Relaxed structures from a DFT study of Si substituting for Cu at the coincidence interface of Al-terminated θ-CuAl2(001) with Ta-terminated WC-type TaN(0001)

They can include metastable forms and reference structures, such as a clean host or a free molecule. Learned potentials proposed many of the starting structures, and made any amorphous part.

A periodic cell (Al62Cu30N45SiTa60), relaxed in r2SCAN with the first 48 atoms held:
198
Lattice="6.0007 6.0007 0 -12.0015 6.0007 0 -0.9272 -0.064 23.9931" pbc="T T T"
Cu -1.676 2.666 0.045
Cu 0.016 4.354 0.049
Al -8.408 5.082 0.227
Al -3.831 6.52 0.214
Al -1 6.489 0.239
Al 1.745 6.916 0.224
Al -7.107 9.763 0.186
Al -3.812 3.678 0.258
Al -6.543 7.135 0.324
Al -4.467 9.224 0.326
Al 0.644 2.031 0.43
Al 2.367 4.183 0.426
Al 4.484 6.301 0.42
Al -0.233 8.9 1.346
N -9.531 5.256 20.32
N -7.523 7.259 20.347
N -5.535 9.249 20.348
N -1.137 2.862 20.418
N -3.934 3.651 20.368
N -6.737 4.447 20.389
N 0.883 4.844 20.41
N -1.928 5.659 20.368
N -12.331 6.046 20.366
N -4.745 6.469 20.356
N 2.879 6.842 20.411
N 0.071 7.654 20.395
N -10.321 8.055 20.365
N -2.721 8.462 20.39
N -8.333 10.058 20.376
Ta -4.314 2.047 21.843
Ta -5.137 4.861 21.806
Ta -7.973 5.676 21.791
Ta -0.339 6.023 21.839
Ta -10.721 6.429 21.774
Ta -3.154 6.846 21.805
Ta -8.712 8.436 21.81
Ta -3.969 9.682 21.793
Ta -6.727 10.421 21.815
Ta -1.525 1.22 21.89
Ta 0.488 3.234 21.888
Ta -2.366 4.076 21.852
Ta 2.478 5.23 21.939
Ta -5.948 7.657 21.87
Ta -1.124 8.832 21.93
Cu -6.841 4.748 23.86
Cu -3.059 8.53 23.858
Cu -11.805 5.641 23.961
Cu -9.945 7.494 23.956
Cu -8.235 8.454 1.944
Cu -5.792 10.905 1.93
Cu -2.864 1.996 1.95
Cu 0.584 5.512 2.009
Cu -5.355 5.338 2.053
Cu -2.608 8.081 2.09
Al -1.385 3.998 2.444
Al -9.691 6.354 2.512
Al -0.573 1.213 2.994
Al 1.444 3.238 3.035
Al -4.592 3.202 3.325
Al -7.739 4.4 3.259
Al -3.285 6.029 3.308
Al -6.471 7.265 3.272
Al -4.53 9.207 3.265
Al -7.707 10.372 3.273
Al 2.444 6.171 3.392
Al -0.534 7.274 3.424
Cu -2.518 2.265 4.293
Cu -8.614 8.115 4.261
Cu -5.504 11.298 4.254
Cu 0.373 5.182 4.417
Cu -5.553 5.257 4.418
Cu -2.565 8.219 4.493
Al -3.453 4.272 5.447
Al -6.591 9.225 5.382
Al -0.52 3.157 5.509
Al 4.379 6.193 5.505
Al -10.628 7.269 5.481
Al -6.529 3.202 5.584
Al 2.433 4.215 5.554
Al -7.639 6.076 5.619
Al 1.327 7.226 5.643
Al -4.633 7.342 5.574
Al -1.617 6.19 5.741
Al -3.568 10.22 5.702
Cu -2.606 2.218 6.66
Cu -8.564 8.162 6.658
Cu -5.609 11.282 6.653
Cu -5.421 5.219 6.781
Cu 0.441 5.183 6.918
Cu -2.521 8.273 6.964
Cu -5.313 8.96 7.421
Al 1.373 2.983 7.817
Al -7.717 10.25 7.822
Al -4.902 2.818 7.929
Al -3.006 4.784 7.946
Al -7.375 4.271 8.01
Al -9.553 6.155 7.958
Al -0.646 1.095 8.054
Al 2.436 6.266 8.063
Al -6.747 7.044 8.133
Al -0.914 6.892 8.348
Al -4.027 7.198 8.519
Si -0.679 4.203 8.751
Cu -3.534 9.701 8.925
Cu -2.536 2.498 8.965
Cu -5.629 10.967 9.003
Cu -5.244 5.035 9.139
Cu -8.671 8.281 9.089
Al 1.649 2.077 10.83
Al -3.89 3.642 10.802
Al -6.86 4.429 10.839
Al 0.812 4.862 10.828
Al -9.601 5.311 10.83
Al -1.868 5.706 10.821
Al 2.828 6.913 10.802
Al 0.05 7.672 10.832
Al -5.457 9.241 10.8
Al -8.296 10.076 10.761
Al -0.355 0.156 10.911
Al -1.14 2.849 10.91
Al -7.482 7.197 10.858
Al -2.699 8.395 10.864
Al -4.727 6.504 10.951
Ta -1.534 1.243 13.145
Ta -4.328 2.054 13.109
Ta 0.488 3.247 13.115
Ta -2.314 4.062 13.11
Ta -5.118 4.847 13.143
Ta 2.485 5.248 13.095
Ta -7.918 5.651 13.102
Ta -0.309 6.05 13.134
Ta -10.712 6.447 13.127
Ta -3.109 6.846 13.147
Ta -5.923 7.663 13.111
Ta -8.715 8.456 13.138
Ta -1.115 8.85 13.127
Ta -3.911 9.648 13.142
Ta -6.715 10.446 13.118
N -1.13 2.86 14.591
N -3.927 3.658 14.589
N -6.731 4.458 14.591
N 0.881 4.853 14.586
N -9.526 5.261 14.587
N -1.921 5.662 14.599
N -12.329 6.059 14.589
N -4.73 6.461 14.594
N 2.863 6.857 14.592
N -7.527 7.26 14.585
N 0.072 7.661 14.596
N -10.329 8.064 14.59
N -2.721 8.458 14.598
N -5.529 9.264 14.589
N -8.333 10.064 14.585
Ta -1.527 1.255 16.037
Ta -4.325 2.052 16.034
Ta 0.474 3.256 16.034
Ta -2.323 4.052 16.033
Ta -5.123 4.852 16.03
Ta 2.475 5.255 16.033
Ta -7.924 5.654 16.021
Ta -0.322 6.053 16.037
Ta -10.727 6.457 16.024
Ta -3.122 6.853 16.035
Ta -5.924 7.654 16.024
Ta -8.726 8.456 16.024
Ta -1.121 8.852 16.036
Ta -3.924 9.654 16.024
Ta -6.727 10.457 16.024
N -1.129 2.856 17.495
N -3.928 3.652 17.487
N -6.728 4.452 17.482
N 0.874 4.855 17.496
N -9.529 5.256 17.468
N -1.925 5.654 17.489
N -12.335 6.059 17.479
N -4.729 6.456 17.48
N 2.872 6.854 17.496
N -7.528 7.257 17.471
N 0.074 7.655 17.494
N -10.333 8.062 17.478
N -2.723 8.456 17.484
N -5.53 9.257 17.473
N -8.334 10.061 17.481
Ta -4.327 2.048 18.948
Ta -2.326 4.051 18.944
Ta -5.128 4.85 18.931
Ta -7.925 5.65 18.916
Ta -0.323 6.052 18.948
Ta -10.73 6.455 18.914
Ta -3.125 6.853 18.932
Ta -5.927 7.653 18.924
Ta -8.728 8.455 18.925
Ta -3.924 9.651 18.917
Ta -6.729 10.454 18.926
Ta -1.528 1.253 18.956
Ta 0.472 3.253 18.955
Ta 2.473 5.252 18.958
Ta -1.125 8.851 18.954

A periodic cell (Al62Cu30N45SiTa60), relaxed in r2SCAN with the first 48 atoms held:
198
Lattice="6.0007 6.0007 0 -12.0015 6.0007 0 -0.9272 -0.064 23.9931" pbc="T T T"
Cu -1.676 2.666 0.045
Cu 0.016 4.354 0.049
Al -8.408 5.082 0.227
Al -3.831 6.52 0.214
Al -1 6.489 0.239
Al 1.745 6.916 0.224
Al -7.107 9.763 0.186
Al -3.812 3.678 0.258
Al -6.543 7.135 0.324
Al -4.467 9.224 0.326
Al 0.644 2.031 0.43
Al 2.367 4.183 0.426
Al 4.484 6.301 0.42
Al -0.233 8.9 1.346
N -9.531 5.256 20.32
N -7.523 7.259 20.347
N -5.535 9.249 20.348
N -1.137 2.862 20.418
N -3.934 3.651 20.368
N -6.737 4.447 20.389
N 0.883 4.844 20.41
N -1.928 5.659 20.368
N -12.331 6.046 20.366
N -4.745 6.469 20.356
N 2.879 6.842 20.411
N 0.071 7.654 20.395
N -10.321 8.055 20.365
N -2.721 8.462 20.39
N -8.333 10.058 20.376
Ta -4.314 2.047 21.843
Ta -5.137 4.861 21.806
Ta -7.973 5.676 21.791
Ta -0.339 6.023 21.839
Ta -10.721 6.429 21.774
Ta -3.154 6.846 21.805
Ta -8.712 8.436 21.81
Ta -3.969 9.682 21.793
Ta -6.727 10.421 21.815
Ta -1.525 1.22 21.89
Ta 0.488 3.234 21.888
Ta -2.366 4.076 21.852
Ta 2.478 5.23 21.939
Ta -5.948 7.657 21.87
Ta -1.124 8.832 21.93
Cu -6.841 4.748 23.86
Cu -3.059 8.53 23.858
Cu -11.805 5.641 23.961
Cu -9.945 7.494 23.956
Cu -8.204 8.469 1.947
Cu -5.762 10.889 1.924
Cu -2.833 2.028 1.957
Cu -5.313 5.352 2.047
Cu 0.645 5.505 2.01
Cu -2.551 8.088 2.086
Al -1.323 4.013 2.446
Al -9.654 6.377 2.508
Al -0.539 1.214 2.973
Al 1.495 3.251 3.07
Al -6.367 7.334 3.245
Al -4.53 3.237 3.326
Al -7.654 4.47 3.252
Al -3.215 6.063 3.287
Al -4.429 9.267 3.262
Al -7.645 10.395 3.293
Al 2.523 6.208 3.381
Al -0.45 7.282 3.406
Cu -5.424 11.35 4.24
Cu -2.412 2.326 4.302
Cu -8.496 8.183 4.271
Cu 0.476 5.236 4.424
Cu -5.456 5.313 4.417
Cu -2.443 8.293 4.476
Al -3.327 4.366 5.422
Al -10.534 7.365 5.426
Al -6.465 9.303 5.424
Al 4.516 6.305 5.533
Al -4.503 7.414 5.518
Al -6.375 3.245 5.552
Al -0.395 3.264 5.617
Al 2.566 4.325 5.563
Al -7.509 6.193 5.615
Al 1.49 7.286 5.636
Al -3.452 10.318 5.637
Al -1.488 6.253 5.727
Cu -5.476 11.392 6.648
Cu -2.465 2.381 6.695
Cu -8.463 8.284 6.655
Cu -5.226 5.346 6.782
Cu 0.575 5.275 6.926
Cu -2.393 8.332 6.953
Cu -5.045 9.008 7.419
Al -7.24 4.455 7.832
Al 1.531 3.162 7.877
Al 2.688 6.168 7.934
Al -9.412 6.304 7.873
Al -5.008 2.623 8.038
Al -7.421 10.22 7.956
Al -0.497 1.187 8.101
Al -2.974 4.565 8.052
Al -6.607 7.176 8.161
Al -0.988 6.611 8.408
Al -3.869 7.051 8.459
Cu -0.674 3.871 8.602
Si -3.297 9.639 8.849
Cu -2.639 2.278 8.999
Cu -5.244 11.002 8.982
Cu -5.223 4.976 9.142
Cu -8.588 8.312 9.106
Al 1.646 2.035 10.815
Al -1.168 2.837 10.847
Al -3.919 3.579 10.797
Al 3.638 4.047 10.824
Al -6.857 4.398 10.828
Al 0.756 4.808 10.776
Al -1.96 5.629 10.827
Al 2.775 6.83 10.818
Al -0.014 7.637 10.817
Al -0.349 0.049 10.872
Al -9.629 5.273 10.899
Al -4.779 6.536 10.921
Al -7.504 7.18 10.877
Al -2.764 8.381 10.908
Al -5.58 9.315 10.866
Ta -1.551 1.232 13.118
Ta -4.361 2.038 13.108
Ta 0.457 3.234 13.108
Ta -2.346 4.042 13.11
Ta -5.142 4.836 13.135
Ta 2.445 5.233 13.1
Ta -7.948 5.632 13.106
Ta -0.345 6.032 13.13
Ta -10.747 6.443 13.137
Ta -3.141 6.831 13.145
Ta -5.957 7.648 13.125
Ta -1.146 8.831 13.12
Ta -3.944 9.633 13.149
Ta -6.757 10.44 13.133
Ta -8.752 8.439 13.152
N -1.153 2.848 14.585
N -3.953 3.646 14.585
N -6.75 4.446 14.587
N 0.852 4.844 14.585
N -9.553 5.253 14.592
N -1.944 5.647 14.597
N -12.356 6.052 14.595
N -4.753 6.449 14.596
N 2.844 6.846 14.582
N -7.551 7.247 14.592
N 0.048 7.646 14.593
N -10.355 8.057 14.597
N -2.744 8.445 14.601
N -5.561 9.256 14.594
N -8.365 10.054 14.593
Ta -1.546 1.247 16.032
Ta -4.343 2.043 16.031
Ta 0.455 3.247 16.033
Ta -2.342 4.043 16.031
Ta -5.141 4.843 16.028
Ta 2.455 5.248 16.033
Ta -7.942 5.644 16.023
Ta -0.34 6.044 16.036
Ta -10.747 6.449 16.028
Ta -3.14 6.844 16.035
Ta -5.943 7.646 16.028
Ta -8.746 8.448 16.03
Ta -1.14 8.844 16.035
Ta -3.943 9.646 16.027
Ta -6.748 10.45 16.03
N -1.143 2.85 17.493
N -3.94 3.646 17.486
N -6.74 4.445 17.482
N 0.86 4.849 17.496
N -9.542 5.25 17.47
N -1.938 5.648 17.488
N -12.349 6.055 17.481
N -4.742 6.45 17.48
N 2.859 6.85 17.495
N -7.541 7.251 17.474
N 0.061 7.649 17.492
N -10.347 8.057 17.481
N -2.736 8.45 17.484
N -5.543 9.251 17.476
N -8.347 10.056 17.484
Ta -4.334 2.045 18.947
Ta -2.333 4.048 18.943
Ta -5.134 4.846 18.931
Ta -7.931 5.647 18.917
Ta -0.33 6.049 18.948
Ta -10.737 6.452 18.915
Ta -3.131 6.85 18.932
Ta -5.933 7.65 18.926
Ta -8.735 8.452 18.927
Ta -3.931 9.648 18.918
Ta -6.736 10.451 18.927
Ta -1.535 1.251 18.955
Ta 0.465 3.25 18.955
Ta 2.466 5.25 18.958
Ta -1.131 8.848 18.954

A periodic cell (Al62Cu30N45SiTa60), relaxed in r2SCAN with the first 48 atoms held:
198
Lattice="6.0007 6.0007 0 -12.0015 6.0007 0 -0.9272 -0.064 23.9931" pbc="T T T"
Cu -1.676 2.666 0.045
Cu 0.016 4.354 0.049
Al -8.408 5.082 0.227
Al -3.831 6.52 0.214
Al -1 6.489 0.239
Al 1.745 6.916 0.224
Al -7.107 9.763 0.186
Al -3.812 3.678 0.258
Al -6.543 7.135 0.324
Al -4.467 9.224 0.326
Al 0.644 2.031 0.43
Al 2.367 4.183 0.426
Al 4.484 6.301 0.42
Al -0.233 8.9 1.346
N -9.531 5.256 20.32
N -7.523 7.259 20.347
N -5.535 9.249 20.348
N -1.137 2.862 20.418
N -3.934 3.651 20.368
N -6.737 4.447 20.389
N 0.883 4.844 20.41
N -1.928 5.659 20.368
N -12.331 6.046 20.366
N -4.745 6.469 20.356
N 2.879 6.842 20.411
N 0.071 7.654 20.395
N -10.321 8.055 20.365
N -2.721 8.462 20.39
N -8.333 10.058 20.376
Ta -4.314 2.047 21.843
Ta -5.137 4.861 21.806
Ta -7.973 5.676 21.791
Ta -0.339 6.023 21.839
Ta -10.721 6.429 21.774
Ta -3.154 6.846 21.805
Ta -8.712 8.436 21.81
Ta -3.969 9.682 21.793
Ta -6.727 10.421 21.815
Ta -1.525 1.22 21.89
Ta 0.488 3.234 21.888
Ta -2.366 4.076 21.852
Ta 2.478 5.23 21.939
Ta -5.948 7.657 21.87
Ta -1.124 8.832 21.93
Cu -6.841 4.748 23.86
Cu -3.059 8.53 23.858
Cu -11.805 5.641 23.961
Cu -9.945 7.494 23.956
Cu -8.24 8.48 1.941
Cu -5.805 10.916 1.924
Cu -2.873 2.044 1.952
Cu 0.59 5.533 2.007
Cu -5.386 5.376 2.056
Cu -2.611 8.13 2.092
Al -1.381 4.035 2.448
Al -9.702 6.381 2.509
Al -0.594 1.243 2.978
Al 1.43 3.267 3.027
Al -4.599 3.249 3.337
Al 4.286 4.41 3.276
Al -7.721 4.454 3.255
Al -3.3 6.09 3.296
Al -6.449 7.328 3.264
Al -4.512 9.272 3.27
Al 2.454 6.228 3.383
Al -0.53 7.31 3.418
Cu -5.507 11.359 4.245
Cu -2.5 2.345 4.298
Cu -8.6 8.166 4.255
Cu 0.388 5.244 4.407
Cu -5.548 5.309 4.427
Cu -2.544 8.291 4.492
Al -3.443 4.387 5.441
Al -10.645 7.386 5.433
Al -6.574 9.282 5.379
Al 2.457 4.296 5.538
Al 4.388 6.3 5.514
Al -6.511 3.266 5.596
Al -0.516 3.3 5.599
Al -7.621 6.156 5.619
Al 1.366 7.314 5.624
Al -4.602 7.405 5.567
Al -1.587 6.266 5.743
Al -3.557 10.295 5.678
Cu -8.581 8.243 6.649
Cu -5.593 11.421 6.646
Cu -2.609 2.399 6.678
Cu -5.391 5.311 6.799
Cu 0.482 5.306 6.895
Cu -2.515 8.343 6.971
Cu -5.249 9.044 7.422
Al -7.693 10.235 7.827
Al -0.522 1.457 7.88
Al -9.448 6.237 7.884
Al -4.992 2.74 7.99
Al 1.506 3.283 7.96
Al -7.376 4.346 7.994
Al -2.995 4.676 8.035
Al 2.551 6.249 7.959
Al -6.703 7.115 8.135
Al -1.006 6.747 8.386
Al -3.981 7.174 8.493
Cu -0.704 4.045 8.696
Si -5.508 11.048 8.886
Cu -2.624 2.344 8.993
Cu -3.499 9.717 8.995
Cu -5.247 5.02 9.149
Cu -8.636 8.27 9.105
Al -3.91 3.603 10.802
Al -6.877 4.413 10.836
Al 0.808 4.809 10.783
Al -1.89 5.615 10.8
Al 2.806 6.845 10.808
Al 0.018 7.643 10.82
Al -10.337 8.049 10.843
Al -8.325 10.029 10.816
Al -0.352 0.076 10.917
Al -1.15 2.854 10.856
Al -9.543 5.33 10.872
Al -4.744 6.512 10.945
Al -7.463 7.208 10.883
Al -2.707 8.353 10.87
Al -5.493 9.267 10.859
Ta -1.535 1.236 13.127
Ta -4.341 2.039 13.108
Ta 0.476 3.231 13.114
Ta -2.329 4.045 13.111
Ta -5.126 4.831 13.14
Ta 2.47 5.236 13.098
Ta -7.916 5.64 13.118
Ta -0.325 6.033 13.129
Ta -10.72 6.434 13.121
Ta -3.117 6.83 13.14
Ta -5.922 7.647 13.134
Ta -1.124 8.835 13.122
Ta -3.916 9.64 13.148
Ta -6.726 10.437 13.117
Ta -8.724 8.439 13.156
N -1.138 2.849 14.589
N -3.937 3.645 14.588
N -6.735 4.447 14.594
N 0.871 4.844 14.583
N -9.531 5.253 14.591
N -1.926 5.648 14.596
N -12.338 6.051 14.59
N -4.733 6.448 14.598
N 2.86 6.847 14.585
N -7.53 7.251 14.597
N 0.064 7.646 14.593
N -10.338 8.053 14.593
N -2.729 8.449 14.597
N -5.534 9.256 14.595
N -8.341 10.056 14.588
Ta -1.533 1.247 16.033
Ta -4.33 2.043 16.032
Ta 0.468 3.247 16.033
Ta -2.329 4.043 16.032
Ta -5.128 4.843 16.031
Ta 2.469 5.247 16.032
Ta -7.928 5.647 16.027
Ta -0.327 6.044 16.035
Ta -10.733 6.449 16.026
Ta -3.126 6.844 16.035
Ta -5.928 7.647 16.03
Ta -8.732 8.45 16.029
Ta -1.126 8.843 16.036
Ta -3.928 9.647 16.027
Ta -6.732 10.451 16.027
N -1.133 2.85 17.494
N -3.931 3.646 17.487
N -6.731 4.445 17.483
N 0.87 4.849 17.495
N -9.532 5.252 17.47
N -1.928 5.648 17.488
N -12.339 6.055 17.479
N -4.731 6.45 17.481
N 2.868 6.849 17.495
N -7.531 7.252 17.475
N 0.07 7.649 17.492
N -10.337 8.057 17.48
N -2.726 8.45 17.484
N -5.533 9.252 17.475
N -8.337 10.057 17.483
Ta -4.329 2.045 18.948
Ta -2.328 4.048 18.943
Ta -5.129 4.846 18.932
Ta -7.927 5.647 18.918
Ta -0.325 6.049 18.948
Ta -10.732 6.453 18.915
Ta -3.126 6.85 18.932
Ta -5.928 7.65 18.926
Ta -8.73 8.453 18.926
Ta -3.925 9.648 18.919
Ta -6.731 10.451 18.927
Ta -1.53 1.251 18.956
Ta 0.47 3.25 18.955
Ta 2.471 5.25 18.958
Ta -1.126 8.848 18.954

A periodic cell (Al62Cu30N45SiTa60), relaxed in r2SCAN with the first 48 atoms held:
198
Lattice="6.0007 6.0007 0 -12.0015 6.0007 0 -0.9272 -0.064 23.9931" pbc="T T T"
Cu -1.676 2.666 0.045
Cu 0.016 4.354 0.049
Al -8.408 5.082 0.227
Al -3.831 6.52 0.214
Al -1 6.489 0.239
Al 1.745 6.916 0.224
Al -7.107 9.763 0.186
Al -3.812 3.678 0.258
Al -6.543 7.135 0.324
Al -4.467 9.224 0.326
Al 0.644 2.031 0.43
Al 2.367 4.183 0.426
Al 4.484 6.301 0.42
Al -0.233 8.9 1.346
N -9.531 5.256 20.32
N -7.523 7.259 20.347
N -5.535 9.249 20.348
N -1.137 2.862 20.418
N -3.934 3.651 20.368
N -6.737 4.447 20.389
N 0.883 4.844 20.41
N -1.928 5.659 20.368
N -12.331 6.046 20.366
N -4.745 6.469 20.356
N 2.879 6.842 20.411
N 0.071 7.654 20.395
N -10.321 8.055 20.365
N -2.721 8.462 20.39
N -8.333 10.058 20.376
Ta -4.314 2.047 21.843
Ta -5.137 4.861 21.806
Ta -7.973 5.676 21.791
Ta -0.339 6.023 21.839
Ta -10.721 6.429 21.774
Ta -3.154 6.846 21.805
Ta -8.712 8.436 21.81
Ta -3.969 9.682 21.793
Ta -6.727 10.421 21.815
Ta -1.525 1.22 21.89
Ta 0.488 3.234 21.888
Ta -2.366 4.076 21.852
Ta 2.478 5.23 21.939
Ta -5.948 7.657 21.87
Ta -1.124 8.832 21.93
Cu -6.841 4.748 23.86
Cu -3.059 8.53 23.858
Cu -11.805 5.641 23.961
Cu -9.945 7.494 23.956
Cu -8.23 8.433 1.939
Cu -5.786 10.894 1.93
Cu -2.855 1.995 1.96
Cu 0.574 5.516 1.999
Cu -5.354 5.321 2.058
Cu -2.623 8.061 2.092
Al -1.402 4.003 2.451
Al -9.696 6.336 2.52
Al -0.58 1.206 3.003
Al 1.438 3.221 2.994
Al -7.734 10.371 3.233
Al -4.592 3.184 3.335
Al -7.757 4.37 3.25
Al -3.306 6.003 3.33
Al -6.491 7.236 3.276
Al -4.549 9.181 3.274
Al 2.422 6.169 3.387
Al -0.557 7.263 3.419
Cu -2.539 2.237 4.332
Cu -8.646 8.092 4.251
Cu -5.523 11.27 4.257
Cu 0.334 5.135 4.373
Cu -5.579 5.234 4.423
Cu -2.598 8.194 4.502
Al -6.64 9.214 5.345
Al -3.492 4.223 5.486
Al 2.388 4.175 5.506
Al 4.368 6.147 5.463
Al -10.644 7.235 5.494
Al -0.543 3.119 5.574
Al -6.57 3.182 5.58
Al -7.685 6.06 5.605
Al 1.281 7.193 5.645
Al -4.677 7.334 5.595
Al -1.661 6.157 5.717
Al -3.594 10.181 5.745
Cu -2.641 2.1 6.709
Cu -8.593 8.155 6.667
Cu -5.644 11.249 6.664
Cu 0.359 5.143 6.815
Cu -5.457 5.181 6.781
Cu -2.53 8.224 6.988
Cu -5.502 8.942 7.447
Al -7.873 10.345 7.756
Al -4.936 2.853 7.887
Al 1.373 3.132 7.932
Al -0.521 1.147 7.972
Al -7.453 4.259 8.021
Al -2.951 4.898 7.954
Al -9.642 6.196 8.013
Al -6.808 6.965 8.138
Al 2.12 6.201 8.209
Al -0.867 6.832 8.328
Al -4.129 7.241 8.511
Cu -0.695 4.272 8.841
Si -2.481 2.511 8.904
Cu -3.656 9.73 8.878
Cu -5.815 10.925 9.02
Cu -5.262 5.028 9.129
Cu -8.651 8.303 9.091
Al 1.67 2.085 10.835
Al -3.934 3.664 10.828
Al 0.871 4.878 10.8
Al -9.609 5.296 10.831
Al -1.857 5.671 10.793
Al 2.827 6.928 10.821
Al 0.054 7.663 10.819
Al -2.698 8.407 10.83
Al -5.449 9.219 10.803
Al -8.267 10.108 10.753
Al -0.352 0.203 10.915
Al -1.09 2.928 10.915
Al -6.84 4.438 10.857
Al -4.724 6.488 10.95
Al -7.483 7.197 10.865
Ta -1.535 1.266 13.123
Ta -4.332 2.06 13.102
Ta 0.501 3.252 13.134
Ta -2.322 4.063 13.106
Ta 2.492 5.253 13.093
Ta -7.92 5.654 13.103
Ta -0.305 6.047 13.13
Ta -10.705 6.455 13.125
Ta -3.106 6.849 13.134
Ta -5.92 7.666 13.112
Ta -8.707 8.462 13.139
Ta -1.117 8.853 13.125
Ta -3.91 9.652 13.138
Ta -6.707 10.455 13.119
Ta -5.123 4.854 13.159
N -1.128 2.868 14.591
N -3.932 3.66 14.591
N -6.734 4.46 14.595
N 0.884 4.859 14.588
N -9.526 5.265 14.587
N -1.921 5.662 14.594
N -12.329 6.068 14.584
N -4.727 6.466 14.597
N 2.868 6.862 14.586
N -7.525 7.264 14.585
N 0.073 7.663 14.592
N -10.321 8.068 14.594
N -2.721 8.459 14.595
N -5.526 9.267 14.589
N -8.325 10.07 14.585
Ta -1.526 1.26 16.033
Ta -4.323 2.054 16.033
Ta 0.477 3.259 16.036
Ta -2.323 4.055 16.032
Ta -5.123 4.854 16.032
Ta 2.477 5.259 16.031
Ta -7.924 5.657 16.022
Ta -0.321 6.056 16.034
Ta -10.726 6.46 16.024
Ta -3.121 6.855 16.032
Ta -5.922 7.657 16.025
Ta -8.723 8.46 16.026
Ta -1.122 8.854 16.035
Ta -3.923 9.657 16.023
Ta -6.725 10.462 16.022
N -1.128 2.858 17.495
N -3.927 3.654 17.488
N -6.728 4.453 17.483
N 0.875 4.858 17.496
N -9.528 5.258 17.468
N -1.924 5.656 17.488
N -12.335 6.062 17.477
N -4.728 6.458 17.48
N 2.873 6.857 17.495
N -7.527 7.259 17.472
N 0.074 7.656 17.492
N -10.331 8.064 17.479
N -2.723 8.457 17.483
N -5.529 9.259 17.472
N -8.332 10.064 17.481
Ta -4.327 2.049 18.948
Ta -2.326 4.052 18.943
Ta -5.127 4.851 18.932
Ta -7.925 5.651 18.916
Ta -0.323 6.053 18.948
Ta -10.73 6.456 18.914
Ta -3.124 6.854 18.932
Ta -5.927 7.654 18.924
Ta -8.727 8.457 18.925
Ta -3.924 9.652 18.917
Ta -6.729 10.455 18.925
Ta -1.528 1.255 18.955
Ta 0.472 3.254 18.955
Ta 2.474 5.254 18.957
Ta -1.124 8.852 18.954
